First-principles data

## intermetallic La₃Ni₂Ga₂ [Pbcm, no. 57], (111) surface, non-spin-polarized
DFT-r2SCAN results
work function: 2.69 eV

## ScTiB4 [P6/mmm], (11-24) surface
DFT-r2SCAN results
work function: 3.94 eV

## titanium platinum carbide (Ti₃PtC) [Imma, no. 74], (031) surface
DFT-r2SCAN results
work function: 4.33 eV

## intermetallic Co₂Ni₅ [C2/c, no. 15], (201) surface
r2SCAN+rVV10 results
work function: 5.09 eV

## D019 Ni₃Sn, (101̄0) surface, non-spin-polarized
DFT-r2SCAN results
work function: 4.49 eV

## lanthanum germanide (LaGe) [Pnma, no. 62], (210) surface
DFT-r2SCAN results
work function: 3.18 eV

## Y2Zn3 [Immm], (011) surface
DFT-r2SCAN results
work function: 2.99 eV

## thulium telluride (Tm₅Te₈) [C2/m, no. 12], (311̄) surface
r2SCAN+rVV10 results
work function: 5.58 eV

## orthorhombic Mo₂C, (111) surface
DFT-r2SCAN results
work function: 3.90 eV
observed: Mo2C (phase not stated): work function = 4.74 eV

## praseodymium rhodium germanide (Pr₂Rh₃Ge) [R3̄m, no. 166], (011̄5) surface
DFT-r2SCAN results
work function: 3.19 eV

## lutetium platinum silicide (LuPt₂Si) [Pnma, no. 62], (301) surface
DFT-r2SCAN results
work function: 4.34 eV

## titanium cobalt boride (TiCo₂B₄) [Immm, no. 71], (110) surface, non-spin-polarized
DFT-r2SCAN results
work function: 4.76 eV

## Hf6Zr3N [Cmc21], (310) surface
r2SCAN+rVV10 results
work function: 3.37 eV

## yttrium silicide (Y₅Si₄) [P4₁2₁2, no. 92], (101) surface
DFT-r2SCAN results
work function: 3.93 eV

## Th2NiRu [P21/m], (100) surface, no spin
DFT-r2SCAN results
work function: 2.76 eV

## hafnium aluminum nitride (Hf₃AlN) [Cmcm, no. 63], (011) surface
r2SCAN+rVV10 results
work function: 3.84 eV

## scandium gallium telluride (Sc₂GaTe) [Cmcm, no. 63], (010) surface
DFT-PBEsol results
work function: 3.86 eV

## intermetallic YHf₃Ir₂ [Fd3̄m, no. 227], (110) surface
DFT-r2SCAN results
work function: 3.61 eV

## intermetallic WMo [Cmmm, no. 65], (111) surface
DFT-r2SCAN results
work function: 4.72 eV

## A15 Nb₃Sn, (211) surface
r2SCAN+rVV10 results
work function: 4.05 eV

## ThCr2Si2-type YIr₂Si₂, (103) surface
DFT-r2SCAN results
work function: 4.33 eV

## Nb2Ni3Ga [P63/mmc], (11-20) surface
DFT-r2SCAN results
work function: 4.53 eV

## intermetallic BaFe₂Al₉ [P6/mmm, no. 191], (101̄0) surface
DFT-r2SCAN results
work function: 3.49 eV

## intermetallic CaAg₂Bi₂ [P4/nmm, no. 129], (001) surface
DFT-r2SCAN results
work function: 4.50 eV

## intermetallic Rh₃Pd [P4/mmm, no. 123], (103) surface
DFT-r2SCAN results
work function: 4.95 eV

## ZrMnIr [Imma], (121) surface
DFT-r2SCAN results
work function: 4.00 eV

## delta-AuSn, (213̄0) surface
DFT-r2SCAN results
work function: 4.38 eV

## zirconium titanium indium nitride (ZrTiInN) [P3̄m1, no. 164], (101̄1) surface
DFT-r2SCAN results
work function: 3.89 eV

## lanthanum zirconium oxide (La₃ZrO) [Pm3̄m, no. 221], (111) surface
DFT-PBEsol results
work function: 3.35 eV

## barium gadolinium oxide (BaGdO₂) [R3̄m, no. 166], (0001) surface
DFT-r2SCAN results
work function: 2.63 eV

## Ti3Tc [Immm], (015) surface
DFT-r2SCAN results
work function: 3.80 eV

## La5Sb4I [Immm], (001) surface
r2SCAN+rVV10 results
work function: 2.11 eV